DFT results

Calculations on an isolated Cu adatom at an Bi-alloyed B-type step edge on Cu(111) (Bi in alternate edge sites) with r²SCAN+rVV10 (remark: this method missed its lab check on barriers; the adatom is metastable, as it's lower once it enters or rearranges the surface; it may sink or react before it hops; the added element's arrangement is assumed) yield an activation energy for adatom hopping on the upper terrace of 0.072 eV, a descent saddle-point energy for the hop mechanism, relative to the upper-edge adsorption site of 1.211 eV, an Ehrlich–Schwöbel barrier via hopping (saddle-point energy at the step minus that on the terrace) of 1.138 eV, a step-descent barrier by exchange, from the upper step edge of 0.272 eV and an Ehrlich-Schwoebel (ES) barrier, exchange mechanism, as descent saddle minus terrace saddle of 0.199 eV.